DFT results

Compound  Symmetry  Case  experiment  Method  Remark  γ_surf [J/m²]
Ag₃BiTe₃(10-10)  R-3, #148  top layer Ag₃BiTe₃, then Ag₃BiTe₃  -  r2SCAN+rVV10  -  0.4
C₁₂H₈N₂O₆U(010)  Cc, #9  top layer half a plane of O, then H (out of C₂OH), half a plane of C, H, C₂O (out of C₂OH), half a plane of O and C  -  r2SCAN+rVV10  -  0.2
Sc₄PdAgZn₂(0001)  R-3m, #166  top layer half a plane of Ag, then Sc  -  r2SCAN  -  1.4
BaCr₂As₂(001)  I4/mmm, #139  top layer half a plane of Ba, then As  -  r2SCAN  -  0.7
Zr3InN  Cmcm  (010) surface, ending in half a plane of In over 2 Zr  -  r2SCAN  -  1.8
AuGa2  Fm-3m  (110) surface, ending in AuGa2 over AuGa2  -  r2SCAN  -  0.8
Dy₂Al₃Si₂(11-2)  C2/m, #12  top layer Si, then Dy₂Al₃  -  r2SCAN  -  1.1
cubic diamond (C)  -  (110) slab, top layer half a plane of C, then C  C (diamond, Fd-3m): surface energy = 5 J/m² (freshly cleaved, rounded value)  r2SCAN  -  4.9
NiSO₄(112)  Cmcm, #63  top layer O, then O  -  r2SCAN+U  -  0.7
Y₆FeSb₂(10-10)  P-62m, #189  top layer Y, then Sb and Y  -  r2SCAN+rVV10  -  1.0
TiPd2  I4/mmm  (001) surface, ending in Pd over Ti  -  r2SCAN  -  1.8
Sc₃Se₂S₂(001)  C2/m, #12  top layer Se, then Sc  -  r2SCAN  -  0.5
Y₂PdSi₂(010)  C2/m, #12  top layer Y₂PdSi₂, then Y₂PdSi₂  -  r2SCAN  -  1.7
Mg₂InPN₄(110)  Pmn2₁, #31  top layer In, then N  -  r2SCAN  -  1.6
BaCo2(PO4)2  R-3  (01-15) surface, ending in O over O  -  r2SCAN+U  -  0.7
C15 ScNi₂(100)  -  top layer half a plane of Sc, then 2 Ni  -  r2SCAN  -  2.0
NiBi  Cmcm  (010) surface, ending in Bi over Ni  -  r2SCAN  -  0.4
sinoite (Si₂ON₂)  -  (110) slab, top layer SiN, then O  -  r2SCAN  -  2.0
BaLaAlO₄(010)  P2₁2₁2₁, #19  top layer half a plane of La₂O₂, then BaO, pattern: 1 of 2 that end so  -  r2SCAN  -  1.1
ordered Hg₀.₂₅Cd₀.₇₅Te(001)  P-4m2, #115  top layer half a plane of Hg, then Te  -  r2SCAN+rVV10  -  0.2
Ba₃Sn₅(111)  Cmcm, #63  top layer Ba, then Ba and Sn  -  r2SCAN  -  0.5
SrAgAs(0001)  P6₃/mmc, #194  top layer half a plane of Sr, then AgAs  -  r2SCAN  The ionisation energy lies outside the usual range, so it may be wrong  0.9
Ta₅Mn(100)  P4/mmm, #123  top layer half a plane of Ta, then Ta₂Mn  -  r2SCAN  -  3.0
CsSCN(100)  Pnma, #62  top layer S, then CsC  -  r2SCAN+rVV10  -  0.2
Sr4(CN2)N2  Pnma  (100) surface, ending in Sr over N, N and Sr  -  r2SCAN  The ionisation energy lies outside the usual range, so it may be wrong  0.7
GaNb4S8  F-43m  (100) surface, ending in 4 S over 2 Nb  -  r2SCAN  -  0.4
Cs₃PuO₄(OH)₂·3H₂O(111)  C2/c, #15  top layer H (out of OH), then O (out of OH), H (out of OH), CsH, H, O (out of OH) and H  -  r2SCAN  -  0.3
SrGe(PO4)2  C2/m  (100) surface, ending in O over O and P  -  r2SCAN  -  1.0
Hf₅Si₃N(11-22)  P6₃/mcm, #193  top layer Si, then 2 Hf  -  r2SCAN  -  2.0
Sr₃AlAs₃(201)  Cmce, #64  top layer Sr, then As, Sr, As, Al, Sr, As and Sr  -  r2SCAN+rVV10  -  0.8
Bi₃GaS₆(130)  Cmc2₁, #36  top layer S, then BiS  -  r2SCAN+rVV10  -  0.5
Sr₂RhO₄(103)  I4₁/acd, #142  top layer SrO (out of Sr₂RhO₂), then O, SrRhO (out of Sr₂RhO₂), O, O, Sr₂RhO₂, O, O, Sr₂RhO₂ and O  -  r2SCAN  -  1.3